{"formula": "Al6As5P", "sg": "Cm", "case": "(010) surface, 18.1 Å film", "xc": "DFT (r2SCAN)", "ionisation energy [eV]": 5.66}
{"formula": "ordered Mg0.4Hg0.2Zn0.4Te(11-20) surface", "sg": "R3m", "case": "6.8-Å-thick slab", "xc": "RPBE", "ionisation energy [eV]": 5.26}
{"formula": "MoSe2", "case": "sheet", "xc": "DFT-PBEsol", "ionisation energy [eV]": 5.38}
{"formula": "ordered GaTe0.5Se0.5", "sg": "R3m", "case": "2D sheet, 1L", "xc": "PBEsol+D3(BJ)", "remark": "doubtful", "ionisation energy [eV]": 5.10}
{"formula": "LiGaO2", "sg": "I41/amd", "case": "(001) surface, 6.4 Å film", "xc": "DFT (r2SCAN)", "ionisation energy [eV]": 5.87}
{"formula": "LuNbO4(001) surface", "sg": "P2_1", "case": "5.3-Å-thick slab", "xc": "DFT-PBE", "ionisation energy [eV]": 3.87}
{"formula": "LuTlPI", "sg": "R3m", "case": "2D sheet, 3 layers thick", "xc": "r²SCAN+rVV10", "remark": "doubtful", "ionisation energy [eV]": 5.57}
{"formula": "monoclinic InGaO3", "sg": "C2/m", "case": "(100) surface, 19.1 Å film", "xc": "HSE06@PBE", "ionisation energy [eV]": 7.92}
{"formula": "chalcopyrite CuAlSe2(110) surface", "case": "7.9-Å-thick slab", "xc": "DFT-PBEsol", "ionisation energy [eV]": 5.38}
{"formula": "GaBN2(11-20) surface", "sg": "P3m1", "case": "5.7-Å-thick slab", "xc": "DFT (LDA)", "ionisation energy [eV]": 5.47}
{"formula": "AlNO4(100) surface", "sg": "I-4", "case": "9.2-Å-thick slab", "xc": "DFT-PBEsol", "ionisation energy [eV]": 7.35}
{"formula": "SnBiSbTe4", "case": "2D sheet", "xc": "DFT-PBEsol", "ionisation energy [eV]": 4.99}
{"formula": "CaMg2Bi2(11-20) surface", "sg": "P-3m1", "case": "9.5-Å-thick slab", "xc": "HSE06@PBE", "ionisation energy [eV]": 4.30}
{"formula": "KYF4(11-20) surface", "sg": "R-3m", "case": "6.0-Å-thick slab", "xc": "DFT (LDA)", "ionisation energy [eV]": 8.68}
{"formula": "SnSSe", "sg": "C2/m", "case": "sheet, 2 layers", "xc": "PBE+D3(BJ)", "ionisation energy [eV]": 6.15}
{"formula": "PbC2O4", "sg": "P-1", "case": "2D sheet, 1L", "xc": "HSE06@PBE", "ionisation energy [eV]": 6.96}